Calculated properties

Q: What does DFT-r2SCAN give for an O atom (bonded to 2 Ga and 1 Zn; 4.00 Å from the defect) at an O vacancy with one H 2.6 Å away (charge -1; as H on metal; the missing O was bonded to 1 Ga and 3 Zn; the metals nearest to the vacant site are Ga at 1.5 Å, Zn at 1.7 Å, Zn at 1.8 Å, Zn at 3.0 Å and Ga at 3.3 Å) in amorphous In-Ga-Zn oxide (In:Ga:Zn = 1:3:2) (remark: not checked against measurements; a learned potential made the glass; metals trap two of the electrons, and in HSE06 such forms are almost never as stable as charge +1; without the cell's charged background, about 0.2 eV higher per unit of positive charge; with the core hole its sign may differ)?
A: The initial-state contribution to the O 1s binding energy shift from the average over O atoms in the defect-free film is -0.01 eV and the initial-state O 1s core-level shift (CLS) from the same atom's binding energy in the pristine structure is -0.05 eV.

Task: estimate the DD-PBE0 on HSE06 geometries result for a substitutional Ga atom (Ga_C) in cubic diamond (carbon) (charge 0, spin 1/2, about C3v symmetry, nucleus: C with 4 C at 1.53 to 1.54 Å, 3.72 Å from the atom with the most spin, mean of 3 alike).
Answer: carbon-13 contact hyperfine coupling 3.38 MHz, ¹³C anisotropic hyperfine parameter b (A∥ = a + 2b) 1.49 MHz and Voronoi spin population of the atom 0.009 electrons